DFT results

- reaction Al(C2H5)(dmap)* → Al(dmap)* + C2H5* on Al-terminated θ-CuAl2(001), dmap: 1-dimethylamino-2-propoxide: rev-vdW-DF2 transition-state Al–C bond length for the bond being broken 2.50 Å, magnitude of the TS imaginary frequency with the slab atoms held fixed 72 cm^-1, net adsorbate charge at the transition state from Bader analysis -0.54 e, E_ZPE(TS) − E_ZPE(IS) -0.03 eV
- Fe (iron) (Im-3m, cubic), migration of the carbon interstitial, spin-polarized, FM order: RPBE + harmonic transition-state theory (remark: this method missed its lab check on diffusivities) base-10 logarithm of the diffusivity D (m²/s) at 100 °C -18.8, base-10 logarithm of the diffusivity D (m²/s) at 400 °C -13.4, base-10 logarithm of the diffusivity D (m²/s) at 800 °C -10.9, apparent activation energy of the diffusion coefficient at 400 °C 0.89 eV, base-10 logarithm of the Arrhenius prefactor for diffusion in m²/s at 400 °C -6.8
- amorphous oxide with a metal composition of In:Ga:Zn = 5:1:3, O atom (neighbours Ga at 1.83 Å (which has 4 O), Zn at 1.96 Å (4 O), Zn at 2.05 Å (4 O), In at 2.48 Å (6 O); 2.5 Å from the defect) at interstitial H (charge -1; as H on metal; nearest metals In at 1.8 Å, Zn at 1.9 Å, In at 2.3 Å, Ga at 2.5 Å and Zn at 3.4 Å): HSE06 on r2SCAN geometries (remark: such values missed their lab check; a learned potential made the glass; usually not the lowest form at this charge) oxygen-17 quadrupolar coupling C_Q 3.16 MHz, quadrupolar asymmetry parameter ηQ 0.32
- the gas-phase dissociative ionization e⁻ + MoO2(NH2)2 → MoO(NH2)2 + O⁺ + 2 e⁻: ωB97M-V//ωB97X-D3(BJ) (remark: not checked against measurements; a ground state's spin is unsure) 0 K thermochemical threshold energy 20.23 eV
- transition state of the gas-phase reaction RuO4 + Si(OH)(CH3)(OSiH3)2 → RuO3(OSi(CH3)(OSiH3)2)(OH), singlet path; second reactant: a molecular model of a silanol beside a methyl; surface modeled: a low-k organosilicate: ωB97X-D3(BJ) magnitude of ν_imag 968 cm^-1, overall charge on the first reactant's atoms by Hirshfeld (stockholder) partitioning 0.16 e
- surface reaction Rh(CH2CHCH2)* → Rh(CH2CHCH)* + H* on the Si-terminated MnP-type RhSi(011) surface (axes b < a < c): harmonic transition-state theory on optB88-vdW//rev-vdW-DF2 (remark: the same calculation in rev-vdW-DF2 missed its lab check on barriers; the barrier may be too low, as DFT didn't follow the whole path) decadic logarithm of the forward rate coefficient in s⁻¹ at 200 °C 0.8, decadic logarithm of the forward rate coefficient in s⁻¹ at 300 °C 2.9, decadic logarithm of the forward rate coefficient in s⁻¹ at 400 °C 4.3, log10 of the reverse reaction rate per site in s⁻¹ at unit coverages and 300 °C 8.2
- polar o-ZrO2 with 3.12% of the cations replaced by Be and 1.56% of the O sites left vacant as compensation, single-domain (111) epitaxial film at 0% in-plane biaxial strain, single Zr31BeO63 SQS, 1 ∥ long axis, 3 ∥ polarization defined relative to the fluorite phase: r2SCAN+rVV10 (remark: not checked against measurements) piezoelectric coefficient e31 -1.56 C m⁻², piezoelectric coefficient e32 -2.07 C m⁻², piezoelectric coefficient e15 -0.11 C m⁻², piezoelectric coefficient e24 0.68 C m⁻²
- bare Ru(0001) vs. a-SiO2 (4.1 OH/nm²), initial uptake of tricarbonyl(trimethylenemethane)ruthenium after the inhibitor butylphosphonic acid (100 Pa; a layer with a one-molecule gap in each cell wherever it stays), at 10 Pa precursor: transition-state theory on optB88-vdW//r2SCAN+rVV10 (no better than guessing on published processes) (remark: r2SCAN+rVV10 missed its lab check on sticking probabilities; first steps on ideal surfaces, not a film's selectivity; one patch of a glass that a learned potential made; the reference surface relaxed to a lower form; the slab has a lower form; this approach missed its lab check on selectivity; uptake on Ru(0001) is rough; uptake on SiO2 may be too high) decadic logarithm of the uptake rate ratio r(Ru(0001))/r(SiO2) at 150 °C -10.8, decadic logarithm of the uptake rate ratio r(Ru(0001))/r(SiO2) at 250 °C -8.6
- CH3C(C)CHC(C)CH3* dissociation into CH3C(C)CH* and CH3CC* on N-precovered Ru(0001) (3.9 N/nm²), slab area 1.02 × 10⁻¹⁴ cm² per cell: harmonic transition-state theory on rev-vdW-DF2 (remark: this method missed its lab check on clean surfaces' barriers; the layer rearranges into a higher form than its reference, and a lower one may exist; the search may have missed a lower arrangement of the layer) decadic logarithm of the forward rate coefficient in s⁻¹ at 200 °C -1.6, decadic logarithm of the forward rate coefficient in s⁻¹ at 300 °C 1.1, decadic logarithm of the forward rate coefficient in s⁻¹ at 400 °C 3.0, log10 of the reverse reaction rate per site in s⁻¹ at unit coverages and 300 °C 6.5
- H/Ge(100)-(2×1) at one H per dimer atom, inhibitor layer of (dimethylamino)trimethylsilane (bound by SiMe3(NMe2) + H* → SiC3H9* + C2H7N), 1.28 nm² of surface per supercell: HSE06-D3(BJ)//r2SCAN+rVV10 (remark: r2SCAN+rVV10 missed its lab check on layers' densities and losses; the full layer is unfavourable at 200 °C and 100 Pa; this layer may not form) saturated surface coverage, with filling stopped when sites run out or the energy gain per further molecule is more than 0.5 eV below that of the first 2.3 molecules per nm²
- Si dangling bond with two Si and one O back bonds near the Si(001)/HfO2 interface, 0.6 Å into the Si from interface 2, the lower (001) face of Si against HfO2, total charge 0, reaction: Si-H → bare Si + H in a nearby bond: HISS + transition-state theory with a kT/h prefactor (remark: one path at one site in one model; the same calculation in HSE06 missed its lab check) lg(kf/s⁻¹), ZPE-corrected, at 125 °C -23.5, lg(kf/s⁻¹), ZPE-corrected, at 400 °C -8.4, log10 of the reverse-reaction rate per second with zero-point vibrational energy correction, 125 °C 5.8, log10 of the reverse-reaction rate per second with zero-point vibrational energy correction, 400 °C 8.9
- CCCCC* → CCC* + C2* on Al/Co-terminated CoAl(110): r2SCAN+rVV10//rev-vdW-DF2 (remark: not checked against measurements; the program warned about an electronic state; the energy of spin polarization is rev-vdW-DF2's; the slab's lower magnetic state isn't used) energy change of the surface reaction, each species adsorbed on its own 0.07 eV
- a-TiO2 with an OH site density of 4.1 sites/nm², reaction [C5H7O2]* + HfCl4 → Cl* + [C5H7O2]HfCl3* at a full inhibitor layer of acetylacetone (enol) (bound by Hacac + OH* → C5H7O2* + H2O; 2.0 per nm²), less one molecule per cell,, 1.46 nm² periodic slab, gas held at 10 Pa: transition-state theory on HSE06-D3(BJ)//r2SCAN+rVV10 (remark: not checked against measurements; from a constrained structure, not a true saddle; one patch of a glass that a learned potential made; with estimated vibrations) base-10 logarithm of the unimolecular rate constant from the adsorbed state in s⁻¹ at 250 °C 6.9
- surface reaction HI(ads) + O(ads) → OH(ads) + I(ads) on Ni-terminated δ-Ni2Si(100) (lattice parameters b < a < c): optB88-vdW//rev-vdW-DF2 (remark: not checked against measurements) energy change of the surface reaction, each species adsorbed on its own -1.56 eV
- substitutional Mo at a lattice site 4.5 Å below the stepped Rh(211) surface: RPBE on rescaled rev-vdW-DF2 geometries (remark: the same calculation in rev-vdW-DF2 missed its lab check on pure metals) E_sub (Mo replacing Rh, solid Mo and Rh as references) -0.82 eV
- aqueous-phase ligand substitution step [Mn(NH2OH)(H2O)5]²⁺ + NH2OH ⇄ [Mn(NH2OH)2(H2O)4]²⁺ + H2O, ligand, in any protonation state: hydroxylamine: LC-ωPBE-D3(BJ)/SMD//B3LYP-D4 with no outer waters (remark: the same calculation in ωB97M-V/SMD missed its lab check; the method's mean absolute error on like measurements is 8.8 log units) log K for binding at 25 °C 2.3
- melt-quenched amorphous InGaZnO4 (quench rate 3 K/ps), H atom (of a hydroxyl; nearest O at 0.993 and 1.67 Å; its O has Ga at 1.86 Å (which has 4 O), Zn at 1.95 Å (2 O)) at interstitial H (charge -1; as a hydroxyl; nearest metals Ga at 2.4 Å, Zn at 2.5 Å, Ga at 2.5 Å, Zn at 2.7 Å and Zn at 2.8 Å): r2SCAN (remark: such values missed their lab check, which had only other elements; a learned potential made the glass; it may ionize in a larger cell; metals trap two of the electrons, and in HSE06 such forms are almost never as stable as charge +1; includes a lasting rearrangement of the glass) electric quadrupole coupling constant C_Q of the ²H nucleus 0.206 MHz, quadrupolar asymmetry parameter ηQ 0.08
- TaCl2_ads → TaCl_ads + Cl_ads on aluminum-terminated Al3Ta(110): harmonic transition-state theory on rev-vdW-DF2 (remark: this method missed its lab check on barriers) decadic logarithm of the forward rate coefficient in s⁻¹ at 200 °C 5.2, decadic logarithm of the forward rate coefficient in s⁻¹ at 300 °C 6.4, decadic logarithm of the forward rate coefficient in s⁻¹ at 400 °C 7.3, log10 of the reverse reaction rate per site in s⁻¹ at unit coverages and 300 °C 10.3
- gas-phase reaction SnH3(NH2) → SnH3 + NH2: PBE0-D3(BJ) (remark: not checked against measurements) ΔH_diss(298 K) of the bond 299.0 kJ/mol, reaction entropy change at 298 K, 1 bar 144 J/(mol K)
- amorphous Al2O3 with 7.2 OH per nm², reaction C4H12NSi* + H2O → C4H13NOSi + H* at a full inhibitor layer of bis(dimethylamino)dimethylsilane (bound by SiMe2(NMe2)2 + H* → SiC4H12N* + C2H7N; 1.8 per nm²), 1.11 nm² cell, gas at 10 Pa: transition-state theory on rev-vdW-DF2//r2SCAN+rVV10 (remark: r2SCAN+rVV10 missed its lab check on layers' densities and losses; a higher saddle may lie on the way; one patch of a glass that a learned potential made; the slab has a lower form; with estimated vibrations) log10(net TOF / s⁻¹) at 150 °C, without competing reactions -12.8, log10(net TOF / s⁻¹) at 250 °C, without competing reactions -10.3, log10(net TOF / s⁻¹) at 350 °C, without competing reactions -8.5, log10(net TOF / s⁻¹) at 450 °C, without competing reactions -7.2
- amorphous oxide with a metal composition of In:Ga:Zn = 1:1:2, Ga atom (neighbours O at 1.78, 1.83, 1.86 and 1.90 Å; nearest metal Ga at 2.78 Å; 2.56 Å from the defect) at interstitial H (charge 0; as H on metal; nearest metals Zn at 1.7 Å, Zn at 2.0 Å, Ga at 2.6 Å, Ga at 3.3 Å and In at 3.3 Å): r2SCAN (remark: a learned potential made the glass; the structure isn't a minimum in HSE06; this method's Ga and In couplings were 30 to 70% too small in two measured radicals; the isotropic part lacks core polarization; this form is never the stable one in HSE06) ⁶⁹Ga isotropic hyperfine coupling constant -42.3 MHz, principal ⁶⁹Ga hyperfine coupling constant of smallest magnitude -41.3 MHz, ⁶⁹Ga hyperfine principal value (intermediate in magnitude) -41.7 MHz, gallium-69 principal hyperfine parameter A of largest magnitude -43.9 MHz
- SiO2 on the (001) surface of relaxed Si0.5Ge0.5, Ge atom (bonded to 1 H at 1.53 Å, 2 Si at 2.34 to 2.41 Å and 1 Ge at 2.47 Å; 0.5 Å into the Si0.5Ge0.5 from the interface) in a stack: r2SCAN ΔSCF on HSE06 geometries (remark: atoms' shifts narrowly missed their lab check; one small model of the interface; the alloy is an ordered stand-in) Ge 2p binding energy shift relative to the average inside the Si0.5Ge0.5 layer 0.26 eV
- pristine RuAl (110) facet, Cr atom (in C5CrO5; bonded to 5 C and O, and to 2 Al of the surface) of reacted Cr(CO)6 (split into C5CrO5 (on Al and Ru) and CO (on Al and Ru)), 1.00 nm⁻² coverage: PBEsol ΔSCF on r2SCAN+rVV10 geometries (remark: not checked against measurements; other products may be lower; less sure for a transition metal in a compound) ΔEB(Cr 2p3/2) relative to Cr bound to 6 C in Cr(CO)6(g), with the adsorbate-free work function φ added to the Fermi-referenced EB -3.02 eV
- amorphous HfAl2O5 with one added Mo atom, charge state 0, ground-state site in each structural model, averaged over models: DD-PBE0 on r2SCAN geometries (remark: not checked against measurements; a learned potential made the glass; the glass settled further in some cells) solution energy referenced to the isolated Mo atom -0.73 eV